When AlH2(Me-amd)/Ir(111) (Me-amd: N,N'-dimethylacetamidinate) is calculated with RPBE//rev-vdW-DF2 (remark: the same calculation in rev-vdW-DF2 missed its lab check on binding energies; a bond is so stretched that an adsorbate may be little more than its pieces), the ΔG_ads (harmonic approximation, 200 °C, 10 Pa) is -1.75 eV, the ΔG_ads (harmonic approximation, 300 °C, 10 Pa) is -1.48 eV and the ΔG_ads (harmonic approximation, 400 °C, 10 Pa) is -1.21 eV.
When the gas-phase dissociative electron attachment e⁻ + SeH(SMe) → SeH⁻ + SMe is calculated with B2GP-PLYP-D3(BJ)//ωB97X-D3(BJ) (remark: not checked against measurements), the 0 K thermochemical limit for the reaction is 0.21 eV.
When the gas-phase reaction Nb(CH3)3Cl2 → Nb(CH3)3Cl + Cl is calculated with a collision-limit estimate on CCSD(T)//PBE0-D3(BJ) with Lindemann falloff (remark: not checked against measurements), the log10(k_max / s⁻¹) at 300 °C in 100 Pa N2, with k_max an upper bound on the rate constant is -15.6.
When HfCl4 adsorbed on a full inhibitor layer of acetic acid (bound by AcOH + OH* → C2H3O2* + H2O; 3.8 per nm²), less one molecule per cell, on non-crystalline RuO2 skin on Ru(0001) carrying 3.8 OH groups per nm² (native oxide of ruthenium, modelled) (1.57 nm² cell, gas at 10 Pa) is calculated with transition-state theory on rev-vdW-DF2//r2SCAN+rVV10 (remark: not checked against measurements; a better pose may have been missed; its electronic state is in doubt; one patch of a glass that a learned potential made; the reference layer relaxed to a lower form; with estimated vibrations), the log₁₀ of the equilibrium fractional surface coverage of the undissociated molecule at 250 °C, reactions excluded is -1.6.
When a C atom (bonded to 3 H and Si; C-Si 1.87 Å) of intact adsorbed SiMe3(NMe2) on O-precovered Ru(0001) (0.25 ML, hcp sites, 2×2) (coverage 0.99 per nm²) is calculated with PBEsol ΔSCF on r2SCAN+rVV10 geometries (remark: its lab check passed, but had no case like this), the C 1s BE (vs. EF, one-point calibration to experiment) is 283.77 eV.
We ran r2SCAN on an O vacancy holding one H in amorphous Ga-Zn oxide (Ga:Zn = 2:1) (charge 0, with H bonded to Ga at 1.65 Å, Ga at 1.79 Å, and 2.47 Å from the nearest O) (remark: a learned potential made the glass) and found that its net atomic charge of H from Bader analysis is -0.47 e.
When an O atom (neighbours In at 2.05 Å (which has 3 O), In at 2.08 Å (6 O), In at 2.15 Å (5 O); 4.97 Å from the defect) at an O vacancy holding one H (charge 0; as H on metal; the missing O was bonded to 3 In; nearest metals In at 2.1 Å, In at 2.1 Å, In at 3.1 Å, In at 3.7 Å and Ga at 3.7 Å) in a-InGaZnO (In:Ga:Zn = 10:1:1) is calculated with LAK on r2SCAN geometries (remark: a learned potential made the glass; it may ionize in a larger cell; this form is never the stable one in HSE06), the s-projected atomic spin population (PAW sphere) is 0.007 electrons and the atomic p spin population (PAW sphere) is 0.040 electrons.
When the 24 Zn atoms in amorphous InGaZnO4 of low density (5.24 g/cm³) (defect-free, quenched sample 2) is calculated with HSE06 on r2SCAN geometries (remark: such values missed their lab check; a learned potential made the glass), the mean absolute C_Q(⁶⁷Zn) (all sites) is 25.5 MHz, the magnitude of the ⁶⁷Zn quadrupole coupling constant C_Q averaged over the 17 atoms with 4 O nearest neighbors is 26.6 MHz and the magnitude of the ⁶⁷Zn quadrupole coupling constant C_Q averaged over the 7 atoms with 5 O nearest neighbors is 22.7 MHz.
When the reaction benzotriazole → C6H4N3* + H* (by N-H scission) on bare Mo(110) slab (1.12 nm² cell) is calculated with RPBE//r2SCAN+rVV10 (remark: r2SCAN+rVV10 missed its lab check on barriers), the activation barrier relative to the adsorbed state is 0.90 eV and the transition-state level, with the zero of energy at the separated reactants is -0.49 eV.
When HCOOH adsorbate on a dried a-SiO2 slab with strained, exposed Si and 1.4 free OH groups/nm² (coverage 0.69 per nm², intact) is calculated with ωB97M-V//r2SCAN+rVV10 (remark: the same calculation in r2SCAN+rVV10 missed its lab check; one small patch, and a learned potential made the glass; the surface is metastable, as it has a lower form; at best metastable, as a reacted form is lower in r2SCAN+rVV10), the ΔE_ads (negative means binding) is -1.00 eV.
We ran PBE0-D3(BJ)//ωB97X-D3(BJ) on the gas-phase dissociative ionization e⁻ + SiEt(NMe2)3 → SiEt(NMe2)2⁺ + NMe2 + 2 e⁻ (remark: not checked against measurements) and found that its 0 K thermochemical limit for the reaction is 9.09 eV.
When rock salt GaN with Sc on 58.3% of the cation sites (stress-free, one quasi-random Sc28Ga20N48 cell) is calculated with HSE06 on r2SCAN+rVV10 geometries (remark: this method missed its lab check), the calculated energy gap (counting any defect levels) is 2.21 eV.
When CH2NCH2 adsorbed on Hf/N-terminated HfN(100) is calculated with RPBE//rev-vdW-DF2 (remark: the same calculation in rev-vdW-DF2 missed its lab check; the program warned about an electronic state), the formation energy referenced to gas-phase CH4, NH3 and H2 is 2.78 eV.
When an In atom (bonded to 5 O; 3.75 Å from the defect) at an O vacancy (charge 0; the missing O was bonded to 1 In, 1 Ga and 2 Zn; nearest metals Ga at 1.7 Å, Zn at 1.9 Å, Zn at 2.0 Å, In at 2.9 Å and Ga at 3.2 Å) in amorphous In-Ga-Zn oxide (In:Ga:Zn = 4:2:3) is calculated with HSE06 on r2SCAN geometries (remark: such values missed their lab check, which had only other elements; a learned potential made the glass), the ¹¹⁵In NMR quadrupolar coupling parameter C_Q is 216 MHz.
We ran RPBE//rev-vdW-DF2 on the reaction SiH3Cl* → SiH3* + Cl* on Si-terminated ZrSi2(021) (axes c < a < b) (remark: DFT didn't follow the whole path) and found that its forward barrier Ea,fwd, referenced to the adsorbed reactant is 0.21 eV and its apparent activation barrier, referenced to the gas-phase reactant is 0.26 eV.
We ran HISS + one-dimensional multiphonon theory with HSE06 coupling on Li_Hf in m-HfO2 (net spin 0 μB at charge -1 and 1 μB at charge -2, in a metastable form at charge -2) (remark: one charge is never the lowest (negative U); one vibration describes it poorly; from an extrapolated curve; such values missed their lab check badly, and real capture can be far faster) and found that its electron capture cross section by direct multiphonon emission at room temperature for the defect in charge state -1 is 1.1e-18 cm².